Compound & Symmetry & Case & Functional & Ionisation energy [eV] & experiment \\
\hline
SrH$_{2}$ & - & thin film exposing the (111) face, ~10 Å thick & DFT (r2SCAN) & 4.38 & - \\
stishovite (SiO2) & P42/mnm & (100) surface, 4.2 Å film & r²SCAN+rVV10 & 9.31 & SiO2 (amorphous): ionisation energy 9.4 eV \\
beta-HgS & - & (110)-oriented surface, slab thickness = 12.5 Å & WC & 5.33 & HgS (phase not stated): ionisation energy 5.9 eV (photoelectric threshold) \\
wurtzite AlP & P6$_{3}$mc & (10$\bar{1}$0)-oriented surface, slab thickness = 13.4 Å & DFT (PBEsol) & 5.70 & - \\